Simulation summary

HSE06 ΔSCF on r2SCAN+rVV10 geometries predicts that a surface Hf atom (bonded to 6 O, and to S of the adsorbate; 1.8 Å below the adsorbate-free surface's top heavy atom) beside intact adsorbed HexSH on (-111)-oriented monoclinic HfO2 after surface hydroxylation (2.3 × 10¹⁴ terminal and 2.3 × 10¹⁴ bridging OH groups/cm²) (coverage 0.76 per nm²) (remark: its lab check passed, but had no case like this; less sure for a transition metal in a compound) has a ΔEB(Hf 4f7/2) relative to the substrate line of 0.09 eV.